Calculated properties

Formula & Case & Functional & Remark & Closest-approach distance at 1000 eV [Å] & Closest-approach distance at 3000 eV [Å] \\
\hline
isolated neutral Lu–Hg atom pair & head-on impact, CM-frame energies, lowest electronic state obtained & scalar-relativistic PBE0 & not checked against measurements & 0.769 & 0.583 \\